Relaxed structures from a DFT study of Ti(N(CH3)2)2Cl2 adsorbed on Al-terminated γ-TiAl(110) precovered with 3.7 CH3CH(CH2)CH3 per nm²

They can include metastable forms and reference structures, such as a clean host or a free molecule. Learned potentials proposed many of the starting structures, and made any amorphous part.

A slab (Al48C24Cl2H57N2Ti37), relaxed in rev-vdW-DF2 with the first 48 atoms held:
170
Lattice="12.1905 0 0 -4.0635 11.2331 0 0 0 32.5" pbc="T T F"
Al 0 1.404 6
Al 4.064 1.404 6
Al 8.127 1.404 6
Al 0 4.212 6
Al 4.064 4.212 6
Al 8.127 4.212 6
Al 0 7.021 6
Al 4.064 7.021 6
Al 8.127 7.021 6
Al 0 9.829 6
Al 4.064 9.829 6
Al 8.127 9.829 6
Ti 2.032 0 7.404
Ti 6.095 0 7.404
Ti 10.159 0 7.404
Ti 2.032 2.808 7.404
Ti 6.095 2.808 7.404
Ti 10.159 2.808 7.404
Ti -2.032 5.617 7.404
Ti 2.032 5.617 7.404
Ti 6.095 5.617 7.404
Ti -2.032 8.425 7.404
Ti 2.032 8.425 7.404
Ti 6.095 8.425 7.404
Al 0 1.404 8.808
Al 4.064 1.404 8.808
Al 8.127 1.404 8.808
Al 0 4.212 8.808
Al 4.064 4.212 8.808
Al 8.127 4.212 8.808
Al 0 7.021 8.808
Al 4.064 7.021 8.808
Al 8.127 7.021 8.808
Al 0 9.829 8.808
Al 4.064 9.829 8.808
Al 8.127 9.829 8.808
Ti 2.032 0 10.212
Ti 6.095 0 10.212
Ti 10.159 0 10.212
Ti 2.032 2.808 10.212
Ti 6.095 2.808 10.212
Ti 10.159 2.808 10.212
Ti -2.032 5.617 10.212
Ti 2.032 5.617 10.212
Ti 6.095 5.617 10.212
Ti -2.032 8.425 10.212
Ti 2.032 8.425 10.212
Ti 6.095 8.425 10.212
Al 8.12 1.367 11.621
Al 0 4.226 11.62
Al 4.066 4.24 11.628
Al 8.123 4.176 11.62
Al -0.001 7.016 11.621
Al 8.139 7.023 11.592
Al -0.004 9.823 11.625
Al 4.054 9.81 11.649
Al 8.144 9.845 11.598
Al 0.014 1.434 11.651
Al 4.061 1.408 11.652
Al 4.05 7.022 11.699
Ti 2.021 0.035 13.027
Ti 10.215 0 13.026
Ti 6.098 2.768 13.009
Ti 10.115 2.795 13.021
Ti 6.175 5.596 12.975
Ti 10.093 5.57 13.032
Ti -2.052 8.432 13.002
Ti 6.145 8.449 12.991
Ti 2.049 2.893 13.075
Ti 1.994 11.17 13.087
Ti 1.982 5.648 13.161
Ti 1.959 8.413 13.164
Al 8.142 1.337 14.33
Al -0.101 4.19 14.296
Al 4.204 4.284 14.303
Al 8.146 7.032 14.33
Al -0.124 9.849 14.329
Al 4.174 9.807 14.34
Al 8.164 9.82 14.309
Al -0.215 7.005 14.362
Al 8.124 4.181 14.69
Al 0.278 1.411 14.758
Al 3.946 1.425 14.765
H 2.438 6.119 15.138
C 1.731 7.009 15.142
Al 5.268 6.988 15.103
H 2.4 7.926 15.168
H -0.111 6.89 16.427
H 2.168 11.23 16.522
H 10.479 4.561 16.6
C 1.013 6.964 16.552
C -0.171 1.482 16.72
H 11.027 1.964 16.746
C 7.741 4.144 16.678
C 4.073 1.81 16.756
H 4.666 2.744 16.848
H 6.812 3.549 16.77
H 1.153 4.794 16.784
H 0.93 9.134 16.757
H 7.375 10.642 16.92
H -2.293 10.76 16.854
H 3.037 2.091 17.031
H 7.464 5.174 16.968
C 4.94 7.022 17.072
H 7.684 7.681 17.133
H 0.527 2.192 17.21
H 3.853 7.165 17.186
H 9.101 2.6 17.323
C 1.219 8.249 17.348
C 1.377 5.713 17.35
H 5.607 9.063 17.396
C 11.981 0.172 17.521
C 6.089 0.455 17.514
H 6.708 1.367 17.547
H 5.153 6.013 17.478
C 8.808 3.621 17.646
C 10.054 4.507 17.617
H 2.453 5.702 17.583
H 2.276 8.377 17.624
H -0.031 11.088 17.672
C 4.618 0.79 17.769
C -2.861 10.887 17.791
H 9.802 5.535 17.928
C 5.672 8.084 17.916
C 7.15 7.738 18.099
H -1.355 4.132 18.295
H 0.812 5.694 18.293
H 0.608 8.234 18.263
H -2.864 9.921 18.32
H 2.418 10.99 18.274
H 1.752 0.376 18.416
H 10.162 0.641 18.646
H 7.257 6.76 18.596
H 7.667 8.485 18.718
C 11.208 0.349 18.834
H 7.383 2.883 19.14
C 8.28 3.518 19.084
C 4.438 1.301 19.206
H 3.952 8.557 19.18
C 5.002 8.243 19.286
H 11.673 1.142 19.444
H 3.382 1.526 19.424
H 5.014 2.23 19.356
H 0.959 3.508 19.356
H 7.141 10.659 19.435
H 8.012 4.517 19.467
H 3.121 4.714 19.715
H 9.04 3.094 19.761
H 5.015 7.282 19.829
H 4.788 0.561 19.945
H 5.518 8.992 19.908
Cl -1.156 7.018 20.184
C 0.734 3.677 20.426
H -0.361 3.748 20.53
H 1.715 8.064 20.465
C 2.829 4.849 20.774
N 1.387 4.884 20.916
H 1.068 2.789 20.995
H 3.276 5.78 21.145
H 3.26 4.003 21.343
C 1.929 8.369 21.5
H 3.027 8.393 21.627
H 1.54 9.396 21.637
Ti 0.224 6.113 21.737
N 1.321 7.447 22.449
Cl -0.889 5.053 23.362
C 1.616 7.751 23.838
H 2.706 7.716 24.02
H 1.263 8.765 24.101
H 1.127 7.028 24.502

A slab (Al48C24Cl2H57N2Ti37, net moment 0.6 μB), relaxed in rev-vdW-DF2 with the first 48 atoms held:
170
Lattice="12.1905 0 0 -4.0635 11.2331 0 0 0 32.5" pbc="T T F"
Al 0 1.404 6
Al 4.064 1.404 6
Al 8.127 1.404 6
Al 0 4.212 6
Al 4.064 4.212 6
Al 8.127 4.212 6
Al 0 7.021 6
Al 4.064 7.021 6
Al 8.127 7.021 6
Al 0 9.829 6
Al 4.064 9.829 6
Al 8.127 9.829 6
Ti 2.032 0 7.404
Ti 6.095 0 7.404
Ti 10.159 0 7.404
Ti 2.032 2.808 7.404
Ti 6.095 2.808 7.404
Ti 10.159 2.808 7.404
Ti -2.032 5.617 7.404
Ti 2.032 5.617 7.404
Ti 6.095 5.617 7.404
Ti -2.032 8.425 7.404
Ti 2.032 8.425 7.404
Ti 6.095 8.425 7.404
Al 0 1.404 8.808
Al 4.064 1.404 8.808
Al 8.127 1.404 8.808
Al 0 4.212 8.808
Al 4.064 4.212 8.808
Al 8.127 4.212 8.808
Al 0 7.021 8.808
Al 4.064 7.021 8.808
Al 8.127 7.021 8.808
Al 0 9.829 8.808
Al 4.064 9.829 8.808
Al 8.127 9.829 8.808
Ti 2.032 0 10.212
Ti 6.095 0 10.212
Ti 10.159 0 10.212
Ti 2.032 2.808 10.212
Ti 6.095 2.808 10.212
Ti 10.159 2.808 10.212
Ti -2.032 5.617 10.212
Ti 2.032 5.617 10.212
Ti 6.095 5.617 10.212
Ti -2.032 8.425 10.212
Ti 2.032 8.425 10.212
Ti 6.095 8.425 10.212
Al -0.016 1.425 11.564
Al 0.002 4.246 11.616
Al 4.056 4.236 11.59
Al 8.127 4.198 11.592
Al -0.002 7.046 11.631
Al 8.147 6.971 11.579
Al 8.137 9.832 11.59
Al 4.064 1.403 11.659
Al 8.12 1.382 11.662
Al 4.065 7.038 11.685
Al -0.008 9.827 11.668
Al 4.066 9.791 11.659
Ti 1.97 0.059 12.949
Ti 6.082 2.795 13.022
Ti 10.192 2.841 12.992
Ti 1.976 2.872 12.983
Ti -2.007 5.601 13.02
Ti -2.107 8.361 13.003
Ti 6.145 11.21 12.992
Ti 6.177 5.611 13.081
Ti 1.95 5.695 13.097
Ti 6.333 8.343 13.056
Ti 2.041 11.189 13.103
Ti 1.997 8.427 13.244
Al -0.034 1.444 14.241
Al 4.024 4.21 14.202
Al 8.17 4.203 14.273
Al 4.385 9.709 14.317
Al -0.525 9.837 14.42
Al -0.163 7.028 14.488
Al 4.18 6.958 14.497
Al 3.909 1.432 14.637
Al 8.237 1.407 14.563
Al 8.061 9.875 14.668
Al -0.003 4.226 14.798
Al 8.023 6.952 14.911
Cl 1.644 10.077 15.37
H 9.397 3.836 16.259
Ti 2.331 7.926 16.446
H -2.741 11.024 16.413
C 7.804 1.468 16.547
N 4.028 6.728 16.474
H 6.777 1.875 16.592
H 0.995 2.827 16.584
H 3.111 4.812 16.587
H -2.603 7.764 16.578
C -3.672 10.445 16.562
C 3.816 1.66 16.672
H 7.736 0.406 16.828
H 11.354 0.956 16.815
H 2.727 1.764 16.841
H 4.23 2.679 16.792
C 0.231 3.612 16.753
H 4.901 4.812 16.756
C 8.837 6.984 16.802
Cl 0.016 7.492 16.814
H 5.201 8.459 16.785
H 5.686 10.346 16.814
H 9.434 6.06 16.852
H 6.096 6.931 16.851
H -0.692 3.063 17.012
H 7.763 4.108 16.972
C 3.969 5.361 17.003
C 5.146 7.421 17.124
H -3.369 9.554 17.128
H -0.656 10.195 17.084
C 8.77 3.692 17.159
C 11.619 0.053 17.404
H 5.447 0.507 17.475
H 9.71 1.821 17.493
C 8.687 2.228 17.537
H 1.199 5.356 17.554
C 6.258 10.563 17.731
C 4.424 0.78 17.778
H 9.23 4.289 17.951
C 0.668 4.476 17.956
H 7.489 8.112 18.041
C -0.43 10.731 18.019
H 3.875 5.365 18.104
H -1.248 5.51 18.137
C 8.238 7.321 18.19
H 5.038 7.41 18.222
N 2.591 8.666 18.188
H 3.072 10.706 18.198
H 6.856 5.59 18.299
H 6.467 9.616 18.25
H 2.492 3.338 18.387
H 5.623 11.161 18.395
H 1.01 1.067 18.515
H -1.394 10.957 18.496
H 2.107 6.637 18.623
C 0.074 0.528 18.708
H -2.358 8.754 18.7
H 0.115 10.031 18.671
C -0.523 4.979 18.764
C 1.633 3.771 18.913
C 7.54 6.171 18.931
C 2.954 9.869 18.89
C 8.201 2.126 18.991
H 5.043 2.513 18.974
C 4.538 1.544 19.107
H 7.219 2.611 19.103
C 2.338 7.587 19.134
C 9.299 7.902 19.143
H -1.035 4.125 19.24
H 8.101 1.087 19.333
H 11.59 1.202 19.264
H 8.276 5.47 19.352
H -2.142 7.14 19.402
H 3.908 9.733 19.439
H -3.761 10.9 19.359
H 3.54 1.739 19.53
H 1.125 2.961 19.455
H -0.203 5.665 19.566
H 2.185 10.145 19.639
H 8.905 2.635 19.671
H 2.017 4.476 19.672
H 6.959 6.571 19.779
H 3.215 7.405 19.787
H 1.467 7.818 19.778
H 5.107 0.966 19.854
H 8.832 8.244 20.083

A slab (Al48C24Cl2H57N2Ti37), relaxed in rev-vdW-DF2 with the first 48 atoms held:
170
Lattice="12.1905 0 0 -4.0635 11.2331 0 0 0 32.5" pbc="T T F"
Al 0 1.404 6
Al 4.064 1.404 6
Al 8.127 1.404 6
Al 0 4.212 6
Al 4.064 4.212 6
Al 8.127 4.212 6
Al 0 7.021 6
Al 4.064 7.021 6
Al 8.127 7.021 6
Al 0 9.829 6
Al 4.064 9.829 6
Al 8.127 9.829 6
Ti 2.032 0 7.404
Ti 6.095 0 7.404
Ti 10.159 0 7.404
Ti 2.032 2.808 7.404
Ti 6.095 2.808 7.404
Ti 10.159 2.808 7.404
Ti -2.032 5.617 7.404
Ti 2.032 5.617 7.404
Ti 6.095 5.617 7.404
Ti -2.032 8.425 7.404
Ti 2.032 8.425 7.404
Ti 6.095 8.425 7.404
Al 0 1.404 8.808
Al 4.064 1.404 8.808
Al 8.127 1.404 8.808
Al 0 4.212 8.808
Al 4.064 4.212 8.808
Al 8.127 4.212 8.808
Al 0 7.021 8.808
Al 4.064 7.021 8.808
Al 8.127 7.021 8.808
Al 0 9.829 8.808
Al 4.064 9.829 8.808
Al 8.127 9.829 8.808
Ti 2.032 0 10.212
Ti 6.095 0 10.212
Ti 10.159 0 10.212
Ti 2.032 2.808 10.212
Ti 6.095 2.808 10.212
Ti 10.159 2.808 10.212
Ti -2.032 5.617 10.212
Ti 2.032 5.617 10.212
Ti 6.095 5.617 10.212
Ti -2.032 8.425 10.212
Ti 2.032 8.425 10.212
Ti 6.095 8.425 10.212
Al 0.015 1.428 11.604
Al 4.057 1.397 11.614
Al 8.123 1.372 11.627
Al 0.016 4.244 11.608
Al 0.005 7.032 11.626
Al 4.068 7.042 11.649
Al 8.121 6.999 11.597
Al -0.006 9.83 11.617
Al 8.134 9.822 11.596
Al 4.072 4.215 11.666
Al 8.122 4.175 11.658
Al 4.05 9.837 11.702
Ti 1.965 0.029 13.022
Ti 10.253 0.02 12.995
Ti 2.013 2.85 12.999
Ti 10.224 2.787 12.997
Ti 10.139 5.605 12.979
Ti -2.07 8.399 13.011
Ti 6.142 8.406 12.989
Ti 6.096 2.728 13.105
Ti 6.122 5.579 13.068
Ti 2.07 5.697 13.077
Ti 1.962 8.453 13.162
Ti 1.952 11.215 13.16
Al 8.244 1.324 14.288
Al 3.927 1.41 14.288
Al 0.006 4.261 14.311
Al -0.109 6.984 14.329
Al 8.12 7.018 14.308
Al 4.189 7.073 14.349
Al -0.23 9.825 14.357
Al 8.136 9.81 14.359
Al 0.102 1.425 14.721
Al 4.054 4.239 14.736
Al 8.036 4.168 14.665
Al 5.216 9.825 15.085
C 1.716 9.859 15.138
H 2.414 8.963 15.156
H 2.394 10.77 15.153
H 9.819 3.338 16.325
C 9.041 4.111 16.45
H -0.142 9.785 16.406
H 9.583 5.074 16.499
C 0.981 9.85 16.539
H 1.966 5.708 16.623
H 2.28 0.216 16.662
H 5.026 0.797 16.736
C -0.113 1.58 16.729
H 3.154 2.937 16.741
C 3.911 3.746 16.703
H 1.066 7.694 16.764
H 10.99 1.739 16.866
H 4.878 3.266 16.943
H 6.929 2.349 16.96
C 4.893 10.062 17.041
H 0.366 2.521 17.065
H 6.479 4.957 17.093
H 6.838 8.057 17.134
H 3.896 10.523 17.133
H 8.075 10.712 17.221
C 1.332 8.599 17.329
H 5.602 10.86 17.339
C 1.195 11.134 17.334
H 2.412 8.557 17.528
C 0.344 0.431 17.636
C 2.127 5.274 17.622
H 4.396 8.042 17.644
C 1.864 0.311 17.679
H 8.405 1.708 17.724
C 8.257 3.883 17.743
H 1.416 4.437 17.741
H 4.244 5.648 17.68
H 2.239 11.223 17.666
C 7.634 2.492 17.798
C 3.562 4.779 17.783
C 7.215 4.982 17.916
H 7.7 5.966 17.89
C 5.016 8.884 18.017
H 2.31 1.21 18.139
C 6.452 8.381 18.115
Cl -2.083 7.671 18.176
H 0.548 11.147 18.223
H 0.786 8.566 18.281
H -1.886 10.661 18.26
H 1.872 6.031 18.381
H 7.119 9.17 18.494
H 8.974 3.955 18.587
H 7.076 2.33 18.737
H 6.52 7.524 18.8
H 6.659 4.89 18.863
C -0.205 0.59 19.06
H 10.886 0.648 19.067
C 3.749 4.197 19.192
H 4.763 3.794 19.333
H 3.033 3.375 19.36
C 4.506 9.264 19.414
H 3.461 9.612 19.385
H 0.177 1.523 19.508
H -3.964 10.983 19.709
H 5.116 10.082 19.831
H 3.57 4.961 19.97
Cl -0.822 4.69 20.08
H 4.566 8.408 20.108
H 8.403 5.73 20.237
Ti -1.36 6.863 20.164
H 0.736 9.816 20.241
H -1.029 9.644 20.438
H 2.189 7.802 20.652
N 0.081 7.878 20.799
C -0.054 9.326 20.84
H 7.395 6.991 20.987
C 8.272 6.336 21.147
H 1.409 6.3 21.229
C 1.369 7.396 21.272
N 9.466 7.119 21.428
H 0.03 9.7 21.878
H 8.05 5.643 21.98
H 1.545 7.716 22.317
H 8.528 8.68 22.498
C -2.841 7.946 22.608
H -1.908 8.491 22.794
H 9.126 7.33 23.5

A slab (Al48C24Cl2H57N2Ti37), relaxed in rev-vdW-DF2 with the first 48 atoms held:
170
Lattice="12.1905 0 0 -4.0635 11.2331 0 0 0 32.5" pbc="T T F"
Al 0 1.404 6
Al 4.064 1.404 6
Al 8.127 1.404 6
Al 0 4.212 6
Al 4.064 4.212 6
Al 8.127 4.212 6
Al 0 7.021 6
Al 4.064 7.021 6
Al 8.127 7.021 6
Al 0 9.829 6
Al 4.064 9.829 6
Al 8.127 9.829 6
Ti 2.032 0 7.404
Ti 6.095 0 7.404
Ti 10.159 0 7.404
Ti 2.032 2.808 7.404
Ti 6.095 2.808 7.404
Ti 10.159 2.808 7.404
Ti -2.032 5.617 7.404
Ti 2.032 5.617 7.404
Ti 6.095 5.617 7.404
Ti -2.032 8.425 7.404
Ti 2.032 8.425 7.404
Ti 6.095 8.425 7.404
Al 0 1.404 8.808
Al 4.064 1.404 8.808
Al 8.127 1.404 8.808
Al 0 4.212 8.808
Al 4.064 4.212 8.808
Al 8.127 4.212 8.808
Al 0 7.021 8.808
Al 4.064 7.021 8.808
Al 8.127 7.021 8.808
Al 0 9.829 8.808
Al 4.064 9.829 8.808
Al 8.127 9.829 8.808
Ti 2.032 0 10.212
Ti 6.095 0 10.212
Ti 10.159 0 10.212
Ti 2.032 2.808 10.212
Ti 6.095 2.808 10.212
Ti 10.159 2.808 10.212
Ti -2.032 5.617 10.212
Ti 2.032 5.617 10.212
Ti 6.095 5.617 10.212
Ti -2.032 8.425 10.212
Ti 2.032 8.425 10.212
Ti 6.095 8.425 10.212
Al -0.005 1.398 11.613
Al 4.047 1.399 11.623
Al 8.143 1.423 11.643
Al -0.019 4.219 11.629
Al 0.007 7.032 11.592
Al 4.053 7.008 11.649
Al 8.127 7 11.596
Al 0 9.849 11.632
Al 4.083 9.839 11.589
Al 8.132 9.822 11.604
Al 4.047 4.192 11.654
Al 8.129 4.205 11.671
Ti 6.128 0.029 13.011
Ti 10.173 0.008 12.999
Ti 1.938 2.818 13.005
Ti -2.027 5.615 13.025
Ti 1.987 5.602 13.007
Ti -2.022 8.426 13.021
Ti 6.096 8.387 13.001
Ti 2.051 8.476 12.997
Ti 6.062 2.801 13.068
Ti 10.168 2.815 13.104
Ti 6.033 5.563 13.054
Ti -2.077 11.2 13.1
Al 0.055 7.039 14.242
Al 4.038 1.371 14.307
Al 8.128 6.991 14.251
Al 4.141 9.869 14.265
Al -0.006 1.375 14.439
Al 8.078 9.79 14.385
Al 0.018 9.839 14.475
Al 4.091 4.15 14.645
Al 4.197 7.069 14.653
Al 8.534 4.238 14.85
Al 0.17 4.285 14.794
Al 8.915 1.337 15.062
H 2.515 7.829 16.369
N -0.129 9.888 16.433
H 2.752 3.053 16.531
C 3.342 3.985 16.529
H 6.88 5.219 16.543
C 3.508 7.376 16.548
Ti -2.049 10.7 16.545
H 5.315 0.244 16.6
H 2.596 4.791 16.604
Cl 0.726 1.487 16.652
H -1.19 3.455 16.704
C -0.518 4.335 16.726
C 7.687 4.478 16.686
H -1.196 5.206 16.695
H 0.297 7.82 16.703
Cl 8.173 9.389 16.691
H 5.443 2.352 16.796
H -1.417 8.229 16.825
C 8.177 0.918 16.902
H 7.214 1.454 16.916
H 7.174 3.52 16.863
H 9.461 6.54 16.916
H 6.219 7.405 16.931
H 3.834 11.081 16.855
H 3.316 6.388 16.987
H 1.906 9.885 17.012
C -0.402 8.596 17.071
H 4.485 9.211 17.144
C 1.014 10.528 17.094
H 10.81 0.372 17.492
H 5.125 4.709 17.509
C 4.297 8.203 17.566
C 4.329 3.971 17.702
C 4.976 2.599 17.763
H 1.239 6.292 17.76
H 1.219 3.814 17.912
H 9.409 4.196 17.937
C 8.52 4.842 17.924
C 8.995 6.289 17.884
C 5.645 7.561 17.858
H 4.22 1.828 17.969
H 8.147 6.972 18.031
C 0.271 4.352 18.055
C 8.913 1.152 18.233
H -0.291 8.662 18.163
H 0.797 10.714 18.161
C 10.14 0.254 18.35
H 9.246 2.204 18.273
H 5.496 6.578 18.331
H 5.774 10.43 18.392
H 5.74 2.536 18.548
C 0.61 5.772 18.496
H 6.251 8.174 18.543
N -2.028 10.794 18.488
H -0.313 6.355 18.638
H 2.347 1.654 18.651
H 9.728 6.486 18.683
H -2.499 8.748 18.845
H 2.553 8.852 18.751
H -0.753 2.62 18.926
C 3.528 8.363 18.886
C 3.724 4.318 19.068
H 3.28 5.321 19.067
C -0.461 3.642 19.204
C 7.775 4.609 19.245
H 10.717 0.47 19.265
C 2.154 0.778 19.277
H 6.87 5.233 19.306
H 3.343 7.375 19.334
C 8.002 0.89 19.441
H 7.102 1.517 19.436
H 2.934 3.608 19.358
H 7.475 3.561 19.363
C -2.381 9.695 19.379
H 3.608 11.074 19.445
H -1.369 4.189 19.505
H 1.149 5.773 19.456
H 4.108 8.95 19.616
H 1.221 0.969 19.845
H 4.502 4.292 19.85
H -3.338 9.915 19.894
H 2.981 0.693 20.01
H 0.193 3.58 20.091
H 8.416 4.87 20.105
H -1.61 9.558 20.163
H 8.539 1.079 20.386

A slab (Al48C24Cl2H57N2Ti37), relaxed in rev-vdW-DF2 with the first 48 atoms held:
170
Lattice="12.1905 0 0 -4.0635 11.2331 0 0 0 32.5" pbc="T T F"
Al 0 1.404 6
Al 4.064 1.404 6
Al 8.127 1.404 6
Al 0 4.212 6
Al 4.064 4.212 6
Al 8.127 4.212 6
Al 0 7.021 6
Al 4.064 7.021 6
Al 8.127 7.021 6
Al 0 9.829 6
Al 4.064 9.829 6
Al 8.127 9.829 6
Ti 2.032 0 7.404
Ti 6.095 0 7.404
Ti 10.159 0 7.404
Ti 2.032 2.808 7.404
Ti 6.095 2.808 7.404
Ti 10.159 2.808 7.404
Ti -2.032 5.617 7.404
Ti 2.032 5.617 7.404
Ti 6.095 5.617 7.404
Ti -2.032 8.425 7.404
Ti 2.032 8.425 7.404
Ti 6.095 8.425 7.404
Al 0 1.404 8.808
Al 4.064 1.404 8.808
Al 8.127 1.404 8.808
Al 0 4.212 8.808
Al 4.064 4.212 8.808
Al 8.127 4.212 8.808
Al 0 7.021 8.808
Al 4.064 7.021 8.808
Al 8.127 7.021 8.808
Al 0 9.829 8.808
Al 4.064 9.829 8.808
Al 8.127 9.829 8.808
Ti 2.032 0 10.212
Ti 6.095 0 10.212
Ti 10.159 0 10.212
Ti 2.032 2.808 10.212
Ti 6.095 2.808 10.212
Ti 10.159 2.808 10.212
Ti -2.032 5.617 10.212
Ti 2.032 5.617 10.212
Ti 6.095 5.617 10.212
Ti -2.032 8.425 10.212
Ti 2.032 8.425 10.212
Ti 6.095 8.425 10.212
Al 8.12 1.367 11.622
Al 0 4.227 11.619
Al 4.067 4.241 11.628
Al 8.124 4.176 11.619
Al -0.001 7.016 11.621
Al 8.139 7.023 11.592
Al -0.004 9.824 11.625
Al 4.054 9.81 11.649
Al 8.144 9.846 11.598
Al 0.014 1.435 11.651
Al 4.061 1.409 11.652
Al 4.05 7.023 11.699
Ti 2.021 0.036 13.027
Ti 10.215 0.001 13.026
Ti 6.099 2.769 13.009
Ti 10.115 2.796 13.021
Ti 6.176 5.596 12.975
Ti 10.093 5.571 13.031
Ti -2.052 8.433 13.002
Ti 6.146 8.45 12.989
Ti 2.049 2.894 13.074
Ti 1.995 11.17 13.086
Ti 1.983 5.649 13.16
Ti 1.96 8.413 13.164
Al 8.142 1.339 14.331
Al -0.101 4.192 14.295
Al 4.205 4.286 14.303
Al 8.146 7.033 14.329
Al -0.124 9.849 14.329
Al 4.174 9.808 14.339
Al 8.164 9.821 14.309
Al -0.216 7.006 14.362
Al 8.129 4.183 14.693
Al 0.276 1.413 14.756
Al 3.948 1.426 14.764
H 2.438 6.12 15.136
C 1.73 7.01 15.142
Al 5.265 6.987 15.099
H 2.399 7.927 15.171
H -0.111 6.875 16.425
H 2.169 11.227 16.52
H 10.487 4.577 16.616
C 1.011 6.959 16.551
C -0.17 1.5 16.717
H 11.027 1.982 16.741
C 7.746 4.154 16.681
C 4.08 1.814 16.753
H 4.676 2.746 16.843
H 6.818 3.558 16.776
H 1.168 4.79 16.781
H 0.91 9.128 16.759
H 7.372 10.664 16.938
H -2.297 10.773 16.852
H 3.044 2.099 17.03
H 7.467 5.185 16.967
C 4.939 7.041 17.068
H 7.687 7.684 17.124
H 0.527 2.216 17.201
H 3.852 7.187 17.183
H 9.108 2.615 17.335
C 1.386 5.71 17.349
C 1.206 8.245 17.349
H 5.62 9.083 17.355
C 11.985 0.198 17.529
C 6.092 0.454 17.512
H 6.714 1.365 17.541
H 5.152 6.038 17.487
C 10.056 4.524 17.63
H 2.462 5.708 17.581
H 2.262 8.381 17.626
C 8.812 3.636 17.655
H -0.028 11.093 17.672
C 4.622 0.794 17.768
C -2.857 10.911 17.793
H 9.801 5.552 17.939
C 5.676 8.114 17.893
C 7.151 7.761 18.087
H -1.356 4.152 18.315
H 0.82 5.686 18.291
H 0.594 8.223 18.263
H -2.858 9.95 18.331
H 2.42 10.99 18.272
H 1.763 0.405 18.407
H 7.25 6.792 18.602
H 10.176 0.678 18.665
H 7.671 8.516 18.693
C 11.223 0.388 18.847
H 7.383 2.894 19.144
C 8.277 3.534 19.09
H 3.956 8.623 19.142
C 4.446 1.307 19.204
C 5.003 8.304 19.258
H 11.693 1.187 19.445
H 3.391 1.537 19.423
H 5.026 2.234 19.352
H 1.075 3.539 19.377
H 8.001 4.533 19.468
H 7.162 10.704 19.457
H 3.223 4.783 19.707
H 9.036 3.118 19.773
H 5.008 7.354 19.82
H 4.794 0.567 19.944
H 5.522 9.063 19.866
Cl -1.106 6.985 20.239
C 0.859 3.707 20.449
H 1.716 8.145 20.462
H -0.236 3.764 20.564
C 2.942 4.91 20.771
N 1.501 4.922 20.931
H 1.21 2.823 21.015
H 3.378 5.847 21.14
H 3.393 4.068 21.33
C 1.958 8.444 21.494
H 3.058 8.501 21.581
H 1.542 9.455 21.659
Ti 0.329 6.131 21.77
N 1.414 7.491 22.451
Cl -0.719 5.053 23.426
C 1.758 7.784 23.831
H 2.855 7.779 23.968
H 1.387 8.784 24.123
H 1.317 7.039 24.504
